{"formula": "beta-Ga2O3", "sg": "C2/m", "xc": "DFT (r2SCAN)", "shortest Ga–X distance (X any atom) [Å]": 1.834}